Calculated properties

gas-phase abstraction Cu(iPr-amd) + H → Cu(CH3CH(CH3)NC(CH2)NCH(CH3)CH3) + H2, iPr-amd: N,N'-diisopropylacetamidinate
functional: ωB97M-V//ωB97X-D3(BJ)
quantum tunnelling correction factor at 100 °C from the Eckart model for the highest transition state: 4.5
quantum tunnelling correction factor at 200 °C from the Eckart model for the highest transition state: 2.5
quantum tunnelling correction factor at 300 °C from the Eckart model for the highest transition state: 1.9
quantum tunnelling correction factor at 400 °C from the Eckart model for the highest transition state: 1.6

gas-phase ligand exchange NiCp2 + Al(CH3)3 → Ni(CH3)Cp + Al(CH3)2Cp
functional: ωB97M-V//ωB97X-D3(BJ)
quantum tunnelling correction factor at 100 °C from the Eckart model for the highest transition state: 1
quantum tunnelling correction factor at 200 °C from the Eckart model for the highest transition state: 1
quantum tunnelling correction factor at 300 °C from the Eckart model for the highest transition state: 1
quantum tunnelling correction factor at 400 °C from the Eckart model for the highest transition state: 1

the gas-phase protolysis Rh(Me-amd)(CO)2 + CH3OH → Rh(CH3O)(CO)2 + HMe-amd, HMe-amd: N,N'-dimethylacetamidine, Me-amd: N,N'-dimethylacetamidinate
functional: ωB97M-V//ωB97X-D3(BJ)
quantum tunnelling correction factor at 100 °C from the Eckart model for the highest transition state: 1
quantum tunnelling correction factor at 200 °C from the Eckart model for the highest transition state: 1
quantum tunnelling correction factor at 300 °C from the Eckart model for the highest transition state: 1
quantum tunnelling correction factor at 400 °C from the Eckart model for the highest transition state: 1

Co(CH2CHCH2)(CO)3 + SiH4 → Co(SiH3)(CO)3 + CH3CHCH2 (silylation, gas phase)
functional: ωB97M-V//ωB97X-D3(BJ)
quantum tunnelling correction factor at 100 °C from the Eckart model for the highest transition state: 1.5
quantum tunnelling correction factor at 200 °C from the Eckart model for the highest transition state: 1.3
quantum tunnelling correction factor at 300 °C from the Eckart model for the highest transition state: 1.2
quantum tunnelling correction factor at 400 °C from the Eckart model for the highest transition state: 1.1

gas-phase reaction HfCl4 + cyclo[OSiH2OSiH2OSiH2] → Hf(OSiH2OSiH2OSiH2Cl)Cl3, second reactant: a molecular model of a siloxane ring of three Si; surface modeled: silica
functional: ωB97M-V//ωB97X-D3(BJ)
quantum tunnelling correction factor at 100 °C from the Eckart model for the highest transition state: 1
quantum tunnelling correction factor at 200 °C from the Eckart model for the highest transition state: 1
quantum tunnelling correction factor at 300 °C from the Eckart model for the highest transition state: 1
quantum tunnelling correction factor at 400 °C from the Eckart model for the highest transition state: 1

gas-phase reaction MoCl5 + Si(NH2)4 → Mo(NH2)Cl4 + SiCl(NH2)3, second reactant: a molecular model of an amino group; surface modeled: silicon nitride
functional: ωB97M-V//ωB97X-D3(BJ)
quantum tunnelling correction factor at 100 °C from the Eckart model for the highest transition state: 1
quantum tunnelling correction factor at 200 °C from the Eckart model for the highest transition state: 1
quantum tunnelling correction factor at 300 °C from the Eckart model for the highest transition state: 1
quantum tunnelling correction factor at 400 °C from the Eckart model for the highest transition state: 1

vapor-phase ligand metathesis of WF6 with SiH2Cl2 giving WClF5 and SiH2ClF
functional: ωB97M-V//ωB97X-D3(BJ)
quantum tunnelling correction factor at 100 °C from the Eckart model for the highest transition state: 1
quantum tunnelling correction factor at 200 °C from the Eckart model for the highest transition state: 1
quantum tunnelling correction factor at 300 °C from the Eckart model for the highest transition state: 1
quantum tunnelling correction factor at 400 °C from the Eckart model for the highest transition state: 1

the gas-phase protolysis Zn(CH3)2 + HI → Zn(CH3)I + CH4
functional: ωB97M-V//ωB97X-D3(BJ)
quantum tunnelling correction factor at 100 °C from the Eckart model for the highest transition state: 1.6
quantum tunnelling correction factor at 200 °C from the Eckart model for the highest transition state: 1.3
quantum tunnelling correction factor at 300 °C from the Eckart model for the highest transition state: 1.2
quantum tunnelling correction factor at 400 °C from the Eckart model for the highest transition state: 1.1

gas-phase formation of MoO2(CH3O)I and HI from MoO2I2 and CH3OH by protonolysis
functional: ωB97M-V//ωB97X-D3(BJ)
quantum tunnelling correction factor at 100 °C from the Eckart model for the highest transition state: 1.5
quantum tunnelling correction factor at 200 °C from the Eckart model for the highest transition state: 1.3
quantum tunnelling correction factor at 300 °C from the Eckart model for the highest transition state: 1.2
quantum tunnelling correction factor at 400 °C from the Eckart model for the highest transition state: 1.1

the gas-phase ligand exchange MoF6 + SiH2Cl2 → MoHF5 + SiHCl2F
functional: ωB97M-V//ωB97X-D3(BJ)
quantum tunnelling correction factor at 100 °C from the Eckart model for the highest transition state: 1
quantum tunnelling correction factor at 200 °C from the Eckart model for the highest transition state: 1
quantum tunnelling correction factor at 300 °C from the Eckart model for the highest transition state: 1
quantum tunnelling correction factor at 400 °C from the Eckart model for the highest transition state: 1

vapor-phase ligand metathesis of SiF4 with Zn(C2H5)2 giving SiF3CH2CH3 and Zn(C2H5)F
functional: ωB97M-V//ωB97X-D3(BJ)
quantum tunnelling correction factor at 100 °C from the Eckart model for the highest transition state: 1
quantum tunnelling correction factor at 200 °C from the Eckart model for the highest transition state: 1
quantum tunnelling correction factor at 300 °C from the Eckart model for the highest transition state: 1
quantum tunnelling correction factor at 400 °C from the Eckart model for the highest transition state: 1

gas-phase reaction Mo(CO)5 + Si(OH)(OSiH3)3 → MoH(OSi(OSiH3)3)(CO)5, second reactant: a molecular model of a lone silanol; surface modeled: silica
functional: ωB97M-V//ωB97X-D3(BJ)
quantum tunnelling correction factor at 100 °C from the Eckart model for the highest transition state: 2.8
quantum tunnelling correction factor at 200 °C from the Eckart model for the highest transition state: 1.8
quantum tunnelling correction factor at 300 °C from the Eckart model for the highest transition state: 1.5
quantum tunnelling correction factor at 400 °C from the Eckart model for the highest transition state: 1.3

vapor-phase ligand metathesis of IrF6 with SiCl4 giving IrClF5 and SiCl3F
functional: ωB97M-V//ωB97X-D3(BJ)
quantum tunnelling correction factor at 100 °C from the Eckart model for the highest transition state: 1
quantum tunnelling correction factor at 200 °C from the Eckart model for the highest transition state: 1
quantum tunnelling correction factor at 300 °C from the Eckart model for the highest transition state: 1
quantum tunnelling correction factor at 400 °C from the Eckart model for the highest transition state: 1

gas-phase reaction Si(CH3)3(NHSi(CH3)3) + Si(OH)2(OSiH3)2 → Si(CH3)3(OSi(OH)(OSiH3)2) + Si(CH3)3(NH2), second reactant: a molecular model of a geminal silanol; surface modeled: silica
functional: ωB97M-V//ωB97X-D3(BJ)
quantum tunnelling correction factor at 100 °C from the Eckart model for the highest transition state: 1
quantum tunnelling correction factor at 200 °C from the Eckart model for the highest transition state: 1
quantum tunnelling correction factor at 300 °C from the Eckart model for the highest transition state: 1
quantum tunnelling correction factor at 400 °C from the Eckart model for the highest transition state: 1

gas-phase formation of SiH3I and HN(CH3)2 from SiH3N(CH3)2 and HI by protonolysis
functional: ωB97M-V//ωB97X-D3(BJ)
quantum tunnelling correction factor at 100 °C from the Eckart model for the highest transition state: 1
quantum tunnelling correction factor at 200 °C from the Eckart model for the highest transition state: 1
quantum tunnelling correction factor at 300 °C from the Eckart model for the highest transition state: 1
quantum tunnelling correction factor at 400 °C from the Eckart model for the highest transition state: 1

the gas-phase reaction MoOCl4 + cyclo[OSiH2OSiH2] → MoO(OSiH2OSiH2Cl)Cl3, second reactant: a molecular model of a siloxane ring of two Si; surface modeled: silica
functional: ωB97M-V//ωB97X-D3(BJ)
quantum tunnelling correction factor at 100 °C from the Eckart model for the highest transition state: 1
quantum tunnelling correction factor at 200 °C from the Eckart model for the highest transition state: 1
quantum tunnelling correction factor at 300 °C from the Eckart model for the highest transition state: 1
quantum tunnelling correction factor at 400 °C from the Eckart model for the highest transition state: 1

gas-phase formation of GeH3OCHO and H2 from GeH4 and HCOOH by protonolysis
functional: ωB97M-V//ωB97X-D3(BJ)
quantum tunnelling correction factor at 100 °C from the Eckart model for the highest transition state: 2
quantum tunnelling correction factor at 200 °C from the Eckart model for the highest transition state: 1.5
quantum tunnelling correction factor at 300 °C from the Eckart model for the highest transition state: 1.3
quantum tunnelling correction factor at 400 °C from the Eckart model for the highest transition state: 1.2

gas-phase reaction Si(CH3)3(N(CH3)2) + SiH3NHSiH3 → Si(CH3)3(N(SiH3)2) + HN(CH3)2, second reactant: a molecular model of an imide bridge; surface modeled: silicon nitride
functional: ωB97M-V//ωB97X-D3(BJ)
quantum tunnelling correction factor at 100 °C from the Eckart model for the highest transition state: 1
quantum tunnelling correction factor at 200 °C from the Eckart model for the highest transition state: 1
quantum tunnelling correction factor at 300 °C from the Eckart model for the highest transition state: 1
quantum tunnelling correction factor at 400 °C from the Eckart model for the highest transition state: 1

gas-phase reaction MoOF4 + cyclo[OSiH2OSiH2OSiH2] → MoO(OSiH2OSiH2OSiH2F)F3, second reactant: a molecular model of a siloxane ring of three Si; surface modeled: silica
functional: ωB97M-V//ωB97X-D3(BJ) (ωB97X-V for some structures)
quantum tunnelling correction factor at 100 °C from the Eckart model for the highest transition state: 1
quantum tunnelling correction factor at 200 °C from the Eckart model for the highest transition state: 1
quantum tunnelling correction factor at 300 °C from the Eckart model for the highest transition state: 1
quantum tunnelling correction factor at 400 °C from the Eckart model for the highest transition state: 1

the gas-phase abstraction MoO2I2 + H → MoO2I + HI
functional: ωB97M-V//ωB97X-D3(BJ)
quantum tunnelling correction factor at 100 °C from the Eckart model for the highest transition state: 1
quantum tunnelling correction factor at 200 °C from the Eckart model for the highest transition state: 1
quantum tunnelling correction factor at 300 °C from the Eckart model for the highest transition state: 1
quantum tunnelling correction factor at 400 °C from the Eckart model for the highest transition state: 1

TaF5 + SiH2Cl2 → Ta(SiHCl2)F4 + HF (silylation, gas phase)
functional: ωB97M-V//ωB97X-D3(BJ)
quantum tunnelling correction factor at 100 °C from the Eckart model for the highest transition state: 0.96
quantum tunnelling correction factor at 200 °C from the Eckart model for the highest transition state: 0.96
quantum tunnelling correction factor at 300 °C from the Eckart model for the highest transition state: 0.97
quantum tunnelling correction factor at 400 °C from the Eckart model for the highest transition state: 0.97

gas-phase reaction Al(CH3)3 + SiCl(OSiH3)3 → Al(CH3)2Cl + Si(CH3)(OSiH3)3, second reactant: a molecular model of a chloride; surface modeled: silica
functional: ωB97M-V//ωB97X-D3(BJ)
quantum tunnelling correction factor at 100 °C from the Eckart model for the highest transition state: 1
quantum tunnelling correction factor at 200 °C from the Eckart model for the highest transition state: 1
quantum tunnelling correction factor at 300 °C from the Eckart model for the highest transition state: 1
quantum tunnelling correction factor at 400 °C from the Eckart model for the highest transition state: 1

gas-phase reaction MoO2Br2 + SiH3OH → MoO(OSiH3)(OH)Br2, second reactant: a molecular model of a lone silanol, in its smallest model; surface modeled: silica
functional: ωB97M-V//ωB97X-D3(BJ)
quantum tunnelling correction factor at 100 °C from the Eckart model for the highest transition state: 4.6
quantum tunnelling correction factor at 200 °C from the Eckart model for the highest transition state: 2.4
quantum tunnelling correction factor at 300 °C from the Eckart model for the highest transition state: 1.8
quantum tunnelling correction factor at 400 °C from the Eckart model for the highest transition state: 1.5

gas-phase reaction CH3C(O)OH + SiF(OSiH3)3 → HF + Si(OSiH3)3(OC(O)(CH3)), second reactant: a molecular model of a fluoride; surface modeled: silica
functional: ωB97M-V//ωB97X-D3(BJ)
quantum tunnelling correction factor at 100 °C from the Eckart model for the highest transition state: 1
quantum tunnelling correction factor at 200 °C from the Eckart model for the highest transition state: 1
quantum tunnelling correction factor at 300 °C from the Eckart model for the highest transition state: 1
quantum tunnelling correction factor at 400 °C from the Eckart model for the highest transition state: 1